DFT results

| formula | symmetry | case | method | remark | result |
|---|---|---|---|---|---|
| amorphous SiO2 with 4.1 OH per nm² | - | RuO4 adsorbed on a full inhibitor layer of methanesulfonic acid (bound by MeSO3H + OH* → CH3SO3* + H2O; 3.4 per nm²), less one molecule per cell,, 1.45 nm² cell, gas at 10 Pa | transition-state theory on r2SCAN+rVV10 | not checked against measurements; one patch of a glass that a learned potential made; the slab has a lower form; with estimated vibrations | log10 of the equilibrium fractional coverage by the intact molecule, ignoring reactions (250 °C) -6.3 |
| cubic (B1) Al0.67Sc0.33N with 4.17% cation-site Mg and 4.17% anion-site O substitution | - | fully relaxed, single Al30Sc16Mg2N46O2 SQS | r2SCAN+rVV10 | - | volume per cation site 18.82 Å³ |
| a-InGaZnO4 (6.9 OH/nm²) | - | surface Ga atom (bonded to 4 O, and to F of the adsorbate; 1.1 Å below the adsorbate-free surface's top heavy atom) beside the adsorbed product of the step O-H* + WF6 → O-WF5* + HF, adsorbed at an areal density of 0.86/nm² | HSE06 ΔSCF on r2SCAN+rVV10 geometries | its lab check passed, but had no case like this; one small patch, and a learned potential made the glass; the surface is metastable, as it has a lower form; its calibration, in a metal, may not carry over; the product may have lower forms | core-level Ga 2p3/2 binding energy (from the vacuum level of the adsorbate-free surface, calibrated to one measured line) 1122.64 eV |
| free pair of neutral iron and lead atoms | - | lowest potential curve found, separated-atom asymptote set to zero | scalar-relativistic CCSD(T) | not checked against measurements; lacks spin-orbit coupling, which matters here; less sure, as one determinant describes the pair poorly | interaction energy (1 Å apart) 191.9 eV; interaction energy (1.3 Å apart) 54.11 eV; interaction energy (1.4 Å apart) 35.73 eV; interaction energy (1.5 Å apart) 22.98 eV; interaction energy (1.6 Å apart) 14.71 eV |
| gaseous Ge(CF3) | - | name: (trifluoromethyl)germanium | ωB97X-D3(BJ) | - | Ge-C distance 2.057 Å |
| clean W(110) | - | reaction C6H6N* + NH3 → aniline + NH2* at a full inhibitor layer of aniline (bound by aniline → C6H6N* + ½ H2; 2.0 per nm²), supercell area of 1.48 nm² | rev-vdW-DF2//r2SCAN+rVV10 | r2SCAN+rVV10 missed its lab check on layers' densities and losses; the reference surface relaxed to a lower form | reaction energy (from the separated reactants to the adsorbed products) -0.18 eV; reaction energy (from the separated reactants to the separated products) 1.49 eV; desorption energy of the gaseous product 1.67 eV |
| 4H-silicon carbide | - | F_i–F_i pair, charge-state-specific ground-state geometry | DD-r2SCAN | the pair may not be bound; not checked against measurements | transition level above valence band (0/-2) 2.12 eV; pressure coefficient of the transition level's height above the valence band (0/-2) 3 meV/GPa; pressure coefficient of the transition level's depth below the conduction band (0/-2) 0 meV/GPa |
| free pair of neutral sulfur and tantalum atoms | - | energetically lowest electronic state obtained | scalar-relativistic r2SCAN | - | highest occupied orbital energy (2 Å apart) -4.57 eV |
| clean Cu(111) | - | one impact of a neutral 25 eV Ar atom, normal impact on a slab at 0 K, aimed 0.1 Å off center in the widest gap between top atoms, with top Cu atoms 1.36 and 1.47 Å off the incident axis, signed depth from the topmost host atom, negative outward | r2SCAN molecular dynamics | one trajectory, not a mean | gain in potential energy (at 1.2 fs) -0.03 eV; gain in potential energy (at 7.1 fs) 0.01 eV; gain in potential energy (at 13 fs) 0.37 eV; gain in potential energy (at 19.1 fs) 1.92 eV; gain in potential energy (at 25.5 fs) 7.29 eV; gain in potential energy (at 30.1 fs) 13.15 eV |
| reaction Co(CH3C(CH2)CH3)Cl* → CoCl* + CH3C(CH2)CH3* on Al/Co-terminated CoAl(110) | - | - | harmonic transition-state theory on r2SCAN+rVV10//rev-vdW-DF2 | the same calculation in rev-vdW-DF2 missed its lab check on barriers; the energy of spin polarization is rev-vdW-DF2's; the program warned about an electronic state; the saddle has no imaginary mode on a rigid slab; may be too high, as its change with spin is borrowed; the slab's lower magnetic state isn't used | log10 of the backward rate constant in s⁻¹ (300 °C, per site at unit coverages) 4.2 |
| *Mo(HI)(NH)I3 → *Mo(NH)I3 + *HI on β-Mo2N(001) (Mo/N-terminated) | - | - | r2SCAN+rVV10//rev-vdW-DF2 | the same calculation in rev-vdW-DF2 missed its lab check; the program warned about an electronic state; only an estimate, as no saddle converged | activation barrier from the adsorbed reactant 0.28 eV |
| HfO2/SiO2 on Si(001) | - | O atom (bonded to 1 Si at 1.71 Å and 3 Hf at 2.27 to 2.33 Å; 2.0 Å into the amorphous HfO2 from the SiO2/HfO2 interface nearest the channel's upper face) in a stack | r2SCAN ΔSCF on HSE06 geometries | atoms' shifts narrowly missed their lab check; one small model of the interface; includes this model's interface dipole | core-level O 1s binding-energy shift (relative to the mean line inside the amorphous SiO2 on the channel's upper face) -0.30 eV |
| H3PO4-induced scission of the Si–O linkage of Si(OH)3-OH in the aqueous phase | - | 1 M etchant, 3 more waters treated explicitly, associative channel | ωB97M-V/SMD//B3LYP-D4 | this method missed its lab check | electronic energy of the product complex relative to the separated reactants -51.5 kJ/mol |
| Si–Si bond breaking by F⁻ attack on Si(OH)3-SiH3 in water (cluster model for Si) | - | 1 M etchant, 6 more waters treated explicitly, associative channel | ωB97M-V/SMD//B3LYP-D4 | this method missed its lab check | Gibbs energy of the product complex relative to the separated reactants (25 °C) -98.5 kJ/mol |
| Al2O3 in the amorphous state | - | one Kr atom | rev-vdW-DF2 on r2SCAN+rVV10 geometries | not checked against measurements; a learned potential made the glass; in some cells the gas only turns or shifts at the saddle, or one of the path's saddles is unconfirmed, so the barrier may be too low, or a lower path may be missing, or the top is approximate, as no saddle converged | barrier to permeation (highest point of the easiest path through the glass, relative to the free gas, median over 5 cells) 6.29 eV; barrier to diffusion (highest point of the easiest path through the glass, relative to the lowest site, median over 5 cells) 4.55 eV |
| beta-silicon nitride | - | Ti_i | HSE06 hybrid DFT | - | distance from the Ti atom to its nearest neighbour, N (charge +2) 2.38 Å; distance from the Ti atom to its nearest neighbour, N (charge +1) 2.43 Å; distance from the Ti atom to its nearest neighbour, N (charge 0) 2.44 Å; distance from the Ti atom to its nearest neighbour, N (charge -1) 2.47 Å; distance from the Ti atom to its nearest neighbour, N (charge -4) 1.96 Å |
| the reaction N2* → 2 N* on Si-terminated PtSi(011) (axes b < a < c) | - | - | harmonic transition-state theory on RPBE//rev-vdW-DF2 | a structure isn't fully relaxed; the surface itself rearranges; a much lower path may exist | log10 of the forward rate constant in s⁻¹ (200 °C) -28.6; log10 of the forward rate constant in s⁻¹ (300 °C) -22.0; log10 of the forward rate constant in s⁻¹ (400 °C) -17.3; log10 of the reaction probability per collision from the gas (300 °C) -35.6 |
| cyclo-CH(CH3)CH2CH2CH2CH2 adsorbed on Rh(111) | - | - | detailed balance with unit sticking on rev-vdW-DF2 | this method missed its lab check on binding energies | log10 of the desorption rate constant in s⁻¹ (200 °C) 8.3; log10 of the desorption rate constant in s⁻¹ (300 °C) 9.8; log10 of the desorption rate constant in s⁻¹ (400 °C) 10.7 |
| amorphous 4:2:3 indium-gallium-zinc oxide | - | O atom (bonded to 2 In and 1 Ga; to 1 In and 1 Ga without the defect; 3.77 Å from the defect) at an O vacancy holding two H (charge +2; as one H on metal and a hydroxyl; the missing O was bonded to 3 In and 1 Zn; nearest metals In at 2.0 Å, Zn at 2.1 Å, In at 2.3 Å, In at 2.7 Å and Ga at 3.1 Å) | LAK on r2SCAN geometries | such values missed their lab check; a learned potential made the glass | quadrupole coupling C_Q of ¹⁷O 5.45 MHz |
| clean 2×1 two-atomic-layer Ge film on Si(001) | - | neutral C atom on Si's site, surface supercell of 2.36 nm² | RPBE//r2SCAN+rVV10 | r2SCAN+rVV10 missed its lab check | segregation energy from the ninth atomic layer to the third atomic layer (between the dimer rows) (negative if favourable) 0.26 eV; segregation energy from the ninth atomic layer to the third atomic layer (under a dimer row) (negative if favourable) -0.43 eV; segregation energy from the ninth atomic layer to the fourth atomic layer (between the dimer rows) (negative if favourable) 0.03 eV; segregation energy from the ninth atomic layer to the fourth atomic layer (under a dimer row) (negative if favourable) -0.49 eV; segregation energy from the ninth atomic layer to the sixth atomic layer (negative if favourable) -0.06 eV |
| gaseous SbH(OMe) | - | name: hydrido(methoxo)antimony | ωB97M-V//ωB97X-D3(BJ) | not checked against measurements | adiabatic electron affinity 1.23 eV |
| the gas-phase dissociative ionization e⁻ + SiH2(nPr) → SiH(nPr) + H⁺ + 2 e⁻ | - | - | B2GP-PLYP-D3(BJ)//ωB97X-D3(BJ) | not checked against measurements | thermochemical threshold energy at 0 K 16.44 eV |
| dissociative electron attachment to gas-phase YCl2 yielding Cl⁻ and YCl | - | - | CCSD(T)//ωB97X-D3(BJ) | not checked against measurements | thermochemical threshold energy at 0 K 1.27 eV |
| second transition state in the aqueous cleavage of the Si-O bond of SiF2-O in the ring SiF2O(SiH2O) (a cluster model of strained SiO2) by HF2⁻ | - | 3 further explicit waters, etchant at 1 mol/L, associative path; at this point: 2 H transfers | B3LYP-D4/C-PCM | - | Si-O distance (bond to the leaving group) 1.799 Å; magnitude of the imaginary frequency 484 cm-1 |
| hydroxylated monoclinic HfO2(-111) surface (2.3 terminal OH/nm², 2.3 bridging OH/nm²) | - | surface Hf atom (bonded to 6 O, and to O of the adsorbate; 1.9 Å below the adsorbate-free surface's top heavy atom; one of 2 alike) beside intact adsorbed CoCp(CO)2, adsorbed at an areal density of 0.76/nm² | r2SCAN+rVV10 | a bond of the surface opens | shortest bond length Hf-O 2.02 Å; longest bond length Hf-O 2.25 Å; bond length Hf-O (to the adsorbate) 2.43 Å |
| P42/nmc-phase Hf0.5Zr0.5O2 whose cation sites are 3.12% Be and whose O sites are 1.56% vacant, the vacancies compensating the dopant | - | Zr16Hf15BeO63 SQS supercell, one configuration, matched to the polar phase's (111) plane at 0% biaxial strain, own lowest-energy orientation | r2SCAN+rVV10 | the tetragonal cell is distorted, and is tetragonal only on average | effective coordination number of O 3.2; mean bond length of O 2.116 Å |
| CH3NCCH2* on Al/Sc-terminated Al3Sc(111) | - | - | RPBE//rev-vdW-DF2 | the same calculation in rev-vdW-DF2 missed its lab check on binding energies | harmonic free energy of adsorption at 10 Pa (200 °C) 0.05 eV; harmonic free energy of adsorption at 10 Pa (300 °C) 0.34 eV; harmonic free energy of adsorption at 10 Pa (400 °C) 0.63 eV |
| CN* → C* + N* on Co/Si-terminated CoSi(100) | - | - | rev-vdW-DF2 | - | C-N distance in the transition state (breaking bond) 2.03 Å; magnitude of the transition state's imaginary frequency (rigid slab) 361 cm-1; net Bader charge on the adsorbate in the transition state -2.37 e; zero-point correction to the forward barrier -0.07 eV |
| bare Cu(111) versus amorphous SiO2 with 4.1 OH per nm² | - | initial uptake of HfCl4 after the inhibitor 1-hexyne (100 Pa; a layer with a one-molecule gap in each cell wherever it stays), precursor at 10 Pa | transition-state theory on rev-vdW-DF2//r2SCAN+rVV10 (no better than guessing on published processes) | this method missed its lab check on sticking probabilities; first steps on ideal surfaces, not a film's selectivity; one patch of a glass that a learned potential made; the limits are for a further step that takes 1 s or no time; the slab has a lower form; this approach missed its lab check on selectivity; uptake on Cu(111) may be too low | lower limit of log10 of the uptake rate on Cu(111) over that on SiO2 (150 °C) -8.7; upper limit of log10 of the uptake rate on Cu(111) over that on SiO2 (150 °C) 0.1 |
| magnesium oxide | Fm-3m | under uniaxial tension along [100], all other stress components relaxed | RPBE | not checked against measurements; in r2SCAN an instability sets in before the peak | engineering tensile strain at the peak stress 17.5 % |
| the gas-phase ligand exchange Cu(acac)2 + AlH3 → CuH(acac) + AlH2(acac) | - | acac: acetylacetonate | PW6B95-D3(BJ)//ωB97X-D3(BJ) | not checked against measurements; a far lower saddle may exist | transition-state enthalpy at 298 K (relative to the separated reactants, doublet path, step 1 of 2) -106.4 kJ/mol |
| amorphous In-Zn oxide (In:Zn = 1:3) | - | O atom (bonded to 1 In and 3 Zn; to 3 Zn without the defect; 3.71 Å from the defect) at interstitial H (charge -1; as a hydroxyl; nearest metals Zn at 2.4 Å, In at 2.5 Å, Zn at 2.6 Å, In at 2.6 Å and Zn at 2.8 Å) | r2SCAN meta-GGA | such values missed their lab check; a learned potential made the glass; metals trap two of the electrons, and in HSE06 such forms are almost never as stable as charge +1; includes a lasting rearrangement of the glass | quadrupole coupling C_Q of ¹⁷O 1.47 MHz; field-gradient asymmetry η 0.77 |